First-principles data

According to r2SCAN meta-GGA, Sr2V2O7 (space group P-1) (at 600 K) has a frequency below which heat is carried in 100 nm grains (50%) of 56 cm-1 and a frequency below which heat is carried in 100 nm grains (90%) of 554 cm-1.

At the r2SCAN+rVV10 level, InSbS (space group C2/m) (at 300 K) shows a frequency below which heat is carried in 100 nm grains (50%) of 44 cm-1 and a frequency below which heat is carried in 100 nm grains (90%) of 95 cm-1.

According to r2SCAN meta-GGA, GaSr6N5 (space group P6_3/mcm, No. 193) (temp. 600 K) has a frequency below which heat is carried in 100 nm grains (50%) of 58 cm-1 and a frequency below which heat is carried in 100 nm grains (90%) of 145 cm-1.

At the r2SCAN+U level, WTiCrO6 (space group P4_2nm, No. 102) (temp. 300 K) shows a frequency below which heat is carried in 100 nm grains (50%) of 108 cm-1 and a frequency below which heat is carried in 100 nm grains (90%) of 276 cm-1.

According to r2SCAN meta-GGA, LiSr2Be(B2O5)(BO3) (space group P21/c) (at 300 K) has a frequency below which heat is carried in 100 nm grains (50%) of 46 cm-1 and a frequency below which heat is carried in 100 nm grains (90%) of 259 cm-1.

According to r2SCAN+rVV10, ordered Ba0.75Ca0.25Se (space group Cmmm, No. 65) (temp. 600 K) has a frequency below which heat is carried in 100 nm grains (50%) of 49 cm-1 and a frequency below which heat is carried in 100 nm grains (90%) of 90 cm-1.

According to r2SCAN meta-GGA, orthorhombic GaScSr2O5 (temp. 600 K) has a frequency below which heat is carried in 100 nm grains (50%) of 66 cm-1 and a frequency below which heat is carried in 100 nm grains (90%) of 386 cm-1.

According to r2SCAN meta-GGA, Ba2CaB2O6 (space group C2/m, No. 12) (temp. 600 K) has a frequency below which heat is carried in 100 nm grains (50%) of 63 cm-1 and a frequency below which heat is carried in 100 nm grains (90%) of 278 cm-1.

At the r2SCAN+U level, CoAl2O4 (space group Fd-3m) (at 600 K) shows a frequency below which heat is carried in 100 nm grains (50%) of 134 cm-1 and a frequency below which heat is carried in 100 nm grains (90%) of 400 cm-1.

At the r2SCAN meta-GGA level, Sc2PtMgO6 (space group R-3, No. 148) (temp. 300 K) shows a frequency below which heat is carried in 100 nm grains (50%) of 103 cm-1 and a frequency below which heat is carried in 100 nm grains (90%) of 277 cm-1.

At the r2SCAN meta-GGA level, ScBa2AsO6 (space group Fm-3m, No. 225) (temp. 600 K) shows a frequency below which heat is carried in 100 nm grains (50%) of 86 cm-1 and a frequency below which heat is carried in 100 nm grains (90%) of 278 cm-1.

At the r2SCAN meta-GGA level, GaAuHf (space group F-43m, No. 216) (temp. 300 K) shows a frequency below which heat is carried in 100 nm grains (50%) of 69 cm-1 and a frequency below which heat is carried in 100 nm grains (90%) of 141 cm-1.